Computed values

When beta-BaZn2As2 (space group #139) is calculated with HSE06 + spin-orbit coupling, the largest eigenvalue of the hole effective mass tensor is 0.68 m_e, the mh* (DOS) is 0.33 m_e and the VB effective density of states at 300 K is 4.8e+18 cm^-3.
We ran HSE06 + spin-orbit coupling on Ag2HgGeO4 (space group #42) and found that its largest eigenvalue of the hole effective mass tensor is 4.4 m_e, its mh* (DOS) is 4.1 m_e and its VB effective density of states at 300 K is 2.1e+20 cm^-3.
We ran HSE06 + spin-orbit coupling on AgHg2InSe4 (space group Cm) and found that its largest eigenvalue of the hole effective mass tensor is 1.7 m_e, its mh* (DOS) is 0.58 m_e and its VB effective density of states at 300 K is 1.1e+19 cm^-3.
When CuHg2InS4 (space group #31) is calculated with HSE06 + spin-orbit coupling, the largest eigenvalue of the hole effective mass tensor is 1.5 m_e, the mh* (DOS) is 1.3 m_e and the VB effective density of states at 300 K is 3.7e+19 cm^-3.
We ran HSE06 + spin-orbit coupling on rutile PtO2 (space group P42/mnm) and found that its largest eigenvalue of the hole effective mass tensor is 1.7 m_e, its mh* (DOS) is 1.3 m_e and its VB effective density of states at 300 K is 3.6e+19 cm^-3.
We ran HSE06 + spin-orbit coupling on Cu2HgSnTe3Se (space group Cm) and found that its largest eigenvalue of the hole effective mass tensor is 0.66 m_e, its mh* (DOS) is 0.33 m_e and its VB effective density of states at 300 K is 4.7e+18 cm^-3.
We ran HSE06 + spin-orbit coupling on Ba5Bi2O2 (space group P4/mmm) and found that its largest eigenvalue of the hole effective mass tensor is 0.42 m_e, its mh* (DOS) is 0.16 m_e and its VB effective density of states at 300 K is 1.6e+18 cm^-3.
When FeRh2Se4 (space group #12) is calculated with DFT-HSE06, the largest eigenvalue of the hole effective mass tensor is 1.2 m_e, the mh* (DOS) is 1.6 m_e and the VB effective density of states at 300 K is 5.3e+19 cm^-3.
We ran HSE06 + spin-orbit coupling on ZrAl8C7 (space group #166) and found that its largest eigenvalue of the hole effective mass tensor is 4.7 m_e, its mh* (DOS) is 2.7 m_e and its VB effective density of states at 300 K is 1.1e+20 cm^-3.
We ran DFT-HSE06 on CoV2S4 (space group C2/m) and found that its largest eigenvalue of the hole effective mass tensor is 2.6 m_e, its mh* (DOS) is 1.2 m_e and its VB effective density of states at 300 K is 3.3e+19 cm^-3.
When zinc sulphide (space group #156) is calculated with HSE06 + spin-orbit coupling, the largest eigenvalue of the hole effective mass tensor is 2.7 m_e, the mh* (DOS) is 1.2 m_e and the VB effective density of states at 300 K is 3.5e+19 cm^-3. Experiment gives ZnS (phase not stated) a hole mass of 0.58 m_e.
We ran HSE06 + spin-orbit coupling on Cd2Sn2SbAs3 (space group #5) and found that its largest eigenvalue of the hole effective mass tensor is 0.51 m_e, its mh* (DOS) is 0.25 m_e and its VB effective density of states at 300 K is 3.2e+18 cm^-3.